Calculated properties

HSE06 hybrid DFT gives a (001)-oriented RhAsS surface in P213 (film 8.6 angstroms in thickness) a calculated smallest direct gap of 0.835 eV.
DFT (PBEsol) gives a (11-20)-oriented Cd3ZnS4 surface in R3m (film 4.0 angstroms in thickness) a surface energy of 0.35 J/m².
r2SCAN meta-GGA gives Y3AsS2 in Immm a density of states within about 0.4 eV of the Fermi level of 0.362 states/eV per atom.
r2SCAN+D3(BJ) predicts that a (100)-oriented LaIrAl3 surface in I4mm (film 8.6 angstroms in thickness) has a surface energy of 1.61 J/m².
r2SCAN meta-GGA gives an In dopant on an Ir site (In_Ir) in Ti3IrO in I4/mcm (1 of 8 replaced) a substitution energy of 1.96 eV.
DFT (PBEsol) predicts that Na substituting for Zr (9-fold site) in Zr3Ga5 in Cmcm (1 in 12) has a substitution energy of 2.40 eV.
DFT (PBEsol) gives an Ag dopant on a Mg site (Ag_Mg) in MgSc2Au in P4/mmm (1 of 8 replaced) a substitution energy of -0.42 eV.
HISS predicts that Ca4CdAg3 in Im-3m has a density of states within about 0.4 eV of the Fermi level of 0.588 states/eV per atom and an energy of mixing from CaAg and CaCd in the Pm-3m structure of 15.02 meV/atom.
DFT (PBEsol) predicts that a (110)-oriented Tl2Cu2GeTe4 surface in Fmm2 (film 8.3 angstroms in thickness) has a calculated band gap of 0.78 eV.
HSE06 hybrid DFT predicts that neutral In on the Al site (In_Al) in Ti2Pd2Au2InAl in P-4m2 (32-site supercell, all Δμ = 0 relative to the elemental phases) (remark: doubtful: it includes the strain energy of another functional's geometry) has a formation energy of 0.64 eV.
HSE06 hybrid DFT predicts that a (010) slab of Cs2HOCl (ca. 9 Å thick, in the ordered crystal's own setting, outermost Cs sites occupied by Rb) has an ionization potential of 5.77 eV.
DFT (PBEsol) predicts that a neutral In-on-Nb antisite in NbFe2In in Fm-3m (32-atom cell, from the pure elements) has a formation energy of 1.69 eV.
r2SCAN meta-GGA predicts that a (110)-oriented SnTe3 surface in P4/mmm (film 12.6 angstroms in thickness) (remark: doubtful) has a density of states within about 0.2 eV of the Fermi level of 0.409 states/eV per atom.
r2SCAN meta-GGA gives Al substituting for Ge (site 3 of 3) in Co7NiSiGe3 in Pm (1 in 6) a density of states within about 0.4 eV of the Fermi level of 0.713 states/eV per atom, a spin polarisation near the Fermi level of -39.88 %, a net spin moment of the cell of 11.74 μB and a largest spin moment on one atom of 1.175 μB.
HSE06+D3(BJ) gives a two-dimensional structure of 2H-niobium(IV) telluride in P63/mmc (1 ML) a density of states within about 0.2 eV of the Fermi level of 0.801 states/eV per atom.
HSE06 hybrid DFT gives PbRu2TiO6 in R3 (remark: doubtful: the run may have ended in a false, metastable or unconverged electronic or spin state) a density of states within about 0.4 eV of the Fermi level of 0.103 states/eV per atom, a spin polarisation near the Fermi level of -90.17 % and a largest spin moment on one atom of 1.105 μB.
PET-OMat-S (machine-learned potential) gives HfZr2Ni3Ga3 in Amm2 a bulk modulus of 138 GPa.
DFT (PBEsol) predicts that a (11-20)-oriented AgNiS2 surface in P63/mmc (film 8.3 angstroms in thickness) has a surface energy of 0.58 J/m².
PET-OMAD-S (machine-learned potential) predicts that a neutral C vacancy (V_C) (site 1 of 3) in Nb5WC3N3 in P3m1 (48-site supercell, all Δμ = 0 relative to the elemental phases) has a formation energy of 1.23 eV.
r2SCAN meta-GGA predicts that CaY2O4 in Fd-3m has a longitudinal speed of sound in a polycrystal of 6.647 km/s, a transverse speed of sound in a polycrystal of 3.415 km/s and an elastic Debye temperature of 453.3 K.
DFT (PBEsol) predicts that a (111)-oriented Ti3Sb surface in Pm-3m (film 4.7 angstroms in thickness) has a surface energy of 1.48 J/m².
r2SCAN+rVV10 predicts that an As dopant on a Pb site (As_Pb) in litharge (plumbous oxide) (1 of 16 replaced) has a lattice constant c of 4.893 Å, a mean distance from the doped site to its 4 nearest neighbours of 2.039 Å and a change in volume per atom of -2.877 %.
r2SCAN meta-GGA gives Cl substituting for Se (next to 4 Hg) in Hg2ZnSe3 in P3m1 (1 in 12) a lattice constant a of 4.245 Å, a lattice constant c of 10.63 Å, a mean distance from the doped site to its 4 nearest neighbours of 2.909 Å and a change in volume per atom of 1.777 %.
HSE06 hybrid DFT gives a P dopant on an O site (P_O) in Sn2OF5 in C2/m (1 of 4 replaced) (remark: doubtful: it includes the strain energy of another functional's geometry) a substitution energy of 5.17 eV.
BEEF-vdW predicts that a neutral Ru vacancy (V_Ru) (14-fold site) in Ru3IrCu2Al6 in P4/mmm (48 atoms/cell) has a density of states within about 0.4 eV of the Fermi level of 0.449 states/eV per atom.
r2SCAN+D3(BJ) predicts that a neutral Sc vacancy in Sc2AgGa2 in P4/mbm (30-atom cell, from the pure elements) has a formation energy of 3.33 eV.
r2SCAN meta-GGA predicts that I substituting for Te (site 1 of 2) in Zn4S2SeTe in P3m1 (1 in 8) has a substitution energy of 1.25 eV.
HSE06 hybrid DFT gives Au substituting for Cu in Cu2CdGeTe4 in I-42m (25% Au) (remark: doubtful) a calculated widest gap near the Fermi level of 0.462 eV.
r2SCAN meta-GGA predicts that CaV2O6 (calcium metavanadate) in C2/c has a calculated widest gap near the Fermi level of 3.523 eV and a calculated gap between filled and empty levels of 3.523 eV.
PET-OMat-S (machine-learned potential) predicts that a (11-20)-oriented MnFe3Ni surface in R3m (film 7.3 angstroms in thickness) has a surface energy of 2.50 J/m².
DFT (PBEsol) predicts that a substitutional Be atom (Be_Sn) in alpha-elemental tin in Fd-3m (1 of 32 replaced) (remark: doubtful) has a substitution energy of 0.93 eV.
r2SCAN meta-GGA gives LaPd4Zn7Ga in Cm (dopants close together) (remark: doubtful: the cells may differ in a second way, such as a distortion that only some of them made, so their differences needn't come from the stated change) a density of states within about 0.4 eV of the Fermi level of 0.435 states/eV per atom.